Computed values

Within DFT-r2SCAN, Sc3Co2Ge3 [No. 63] (+2% biaxial (001) strain at constant perpendicular cell length) is found to have a density of states within about 0.4 eV of the Fermi level of 0.626 states/eV per atom, an energy relative to the unstrained cell of 10.88 meV/atom and a mean in-plane stress, positive in tension of 5.309 GPa. Si3C2Ge [P3m1] (at 1.5 GPa) was studied in DFT-PBEsol, where its density of states within about 0.4 eV of the Fermi level equals 0.219 states/eV per atom. Nb3Al3C5 [No. 194] was studied in DFT-r2SCAN, where its density of states within about 0.4 eV of the Fermi level equals 0.289 states/eV per atom. Within PBE+D3(BJ), Hf4SSe6Te [No. 156] (uniaxially strained by +3% along [1-100]) is found to have a density of states within about 0.4 eV of the Fermi level of 0.127 states/eV per atom, an energy relative to the unstrained cell of 6.445 meV/atom and a uniaxial stress, positive in tension of 2.917 GPa. Within DFT-PBEsol, CuFeSe2 (copper iron selenide) [No. 111] is found to have a density of states within about 0.4 eV of the Fermi level of 0.397 states/eV per atom and a largest spin moment on one atom of 2.790 μB. NiAuAg6In4 [Cm] (+1% biaxial strain in the (010) plane) was studied in DFT (LDA), where its density of states within about 0.4 eV of the Fermi level equals 0.365 states/eV per atom. Within DFT-PBEsol, CdNi3O4 [No. 12] (shear strain of +2.25% between the [100] and [001] directions) is found to have a density of states within about 0.4 eV of the Fermi level of 0.353 states/eV per atom, a largest spin moment on one atom of 1.440 μB, an energy relative to the unstrained cell of 0.300 meV/atom and a shear stress of 0.477 GPa. Within WC, Ti3W2VN6 [No. 38] is found to have a density of states within about 0.4 eV of the Fermi level of 0.418 states/eV per atom. NaYIr5Ag5 [Cmm2] (at 3 GPa) was studied in r2SCAN+SOC, where its density of states within about 0.4 eV of the Fermi level equals 0.578 states/eV per atom. FeNbO4 (iron(III) niobate) [No. 63] (lattice parameters set to FeVO4 values) was studied in DFT-PBEsol, where its density of states within about 0.4 eV of the Fermi level equals 0.431 states/eV per atom, its spin polarisation near the Fermi level equals -23.18 % and its largest spin moment on one atom equals 3.543 μB. SnGe2Sb2Te6 [No. 160] was studied in optB88-vdW, where its density of states within about 0.4 eV of the Fermi level equals 0.261 states/eV per atom. Within DFT-r2SCAN, W5Ge4Si6 [No. 8] is found to have a density of states within about 0.4 eV of the Fermi level of 0.138 states/eV per atom.